DFT results

1. MgCdZnO$_{3}$ (space group P$\bar{3}$m1, #164), neutral antisite Cd on the Mg sublattice, 48-atom supercell: DFT-PBEsol calculated widest gap near the Fermi level 0.328 eV, calculated gap between filled and empty levels 0.328 eV